DFT results

crystal, space group, case, functional, result, experiment
Hg4SSe2Te, "P4/mmm, no. 123", -, r²SCAN, calculated density 9.469 g/cc; mean NN distance 2.740 Å; unit-cell edge length a 4.126 Å; c 11.54 Å; average of the 6 shortest interatomic distances from the Hg site 2.906 Å, -
bismuth iron oxide, "R-3c, no. 167", -, r²SCAN, calculated density 8.630 g/cc; mean NN distance 2.078 Å; unit-cell edge length a 5.602 Å; c 13.29 Å; average of the 12 shortest interatomic distances from the Bi site 2.793 Å, "BiFeO3 (R3c): density 8.31 g/cm³ (polycrystal, pycnometer)"
Rb6Cl2IBr3, "C2, no. 5", -, r²SCAN, calculated density 3.190 g/cc; mean NN distance 3.377 Å; unit-cell edge length a 8.472 Å; b 14.66 Å; c 8.467 Å; cell angle beta (conventional cell) 109.8 degrees, -
RuRhPt4Al6, "I4/mmm, no. 139", -, r²SCAN, calculated density 11.29 g/cc; mean NN distance 2.574 Å; unit-cell edge length a 4.180 Å; c 19.30 Å; mean interatomic distance between rhodium and its 14 nearest neighbouring atoms 2.781 Å; mean interatomic distance between ruthenium and its 14 nearest neighbouring atoms 2.738 Å, -
Cs2PdPt2Se4, "Fmmm, no. 69", -, r²SCAN, calculated density 6.668 g/cc; mean NN distance 2.750 Å; unit-cell edge length a 6.728 Å; b 11.16 Å; c 14.30 Å; mean interatomic distance between platinum and its 4 nearest neighbouring atoms 2.473 Å, -
AlIn3N2PAs, Cm, -, r²SCAN, calculated density 5.380 g/cc; mean NN distance 2.164 Å; unit-cell edge length a 12.68 Å; b 3.772 Å; c 6.623 Å; cell angle beta (conventional cell) 99.98 degrees, -
Rb2NaInI4, P2/m, -, r²SCAN, calculated density 3.813 g/cc; mean NN distance 3.451 Å; unit-cell edge length a 8.665 Å; b 4.986 Å; c 8.712 Å; cell angle beta (conventional cell) 109.2 degrees, -
ScAu2Sn, P4/mmm, -, r²SCAN, calculated density 11.83 g/cc; mean NN distance 2.997 Å; unit-cell edge length a 4.364 Å; c 4.110 Å; average of the 12 shortest interatomic distances from the Au site 3.027 Å, -
Al2GeO5, "Cmcm, no. 63", -, r²SCAN, calculated density 4.353 g/cc; mean NN distance 1.826 Å; unit-cell edge length a 3.580 Å; b 9.339 Å; c 9.429 Å; average of the 6 shortest interatomic distances from the Ge site 1.903 Å, -
ZrTa5Pt2, "P-4m2, no. 115", -, r²SCAN, calculated density 16.34 g/cc; mean NN distance 2.670 Å; unit-cell edge length a 5.209 Å; c 5.192 Å; average of the 14 shortest interatomic distances from the Zr site 3.029 Å, -
Zr2VC3, "P-3m1, no. 164", -, r²SCAN, calculated density 6.415 g/cc; mean NN distance 2.244 Å; unit-cell edge length a 3.210 Å; c 7.816 Å; average of the 6 shortest interatomic distances from the Zr site 2.314 Å, -
Eu2FeH6, "Fm-3m, no. 225", "(001) biaxial strain, ε = +0.5%", GGA-PBEsol, calculated density 6.677 g/cc; mean NN distance 1.818 Å; min. Fe–1NN distance 1.615 Å; maximum first-shell bond length around iron 1.616 Å; lattice strain perpendicular to the (001) planes -0.276 %, -
ordered Cd0.5Hg0.5O, "Pmmn, no. 59", -, rVV10, calculated density 9.946 g/cc; mean NN distance 2.388 Å; unit-cell edge length a 3.451 Å; b 4.801 Å; c 6.953 Å; mean interatomic distance between mercury and its 2 nearest neighbouring atoms 2.402 Å, -
Sc2TiO5, "Cmc21, no. 36", -, HSE, calculated density 3.618 g/cc; mean NN distance 1.930 Å; unit-cell edge length a 14.66 Å; b 5.083 Å; c 5.367 Å; average of the 4 shortest interatomic distances from the Ti site 1.801 Å, -
Zr2Ti2SnSb, "I4mm, no. 107", -, r²SCAN, calculated density 6.920 g/cc; mean NN distance 2.865 Å; unit-cell edge length a 3.985 Å; c 15.68 Å; average of the 9 shortest interatomic distances from the Sn site 2.898 Å, -
CaP, C2/m, -, r²SCAN, calculated density 2.608 g/cc; mean NN distance 2.567 Å; unit-cell edge length a 10.55 Å; b 4.076 Å; c 4.282 Å; cell angle beta (conventional cell) 100.7 degrees, -